Computed values

Al6Te3SeS2, two-dimensional structure / DFT (PBEsol) (remark: doubtful: the cell and its end members may not have kept one structure) / ΔE_mix vs. isostructural 2D Al2TeSe and 2D Al2TeS -2.164 meV atom⁻¹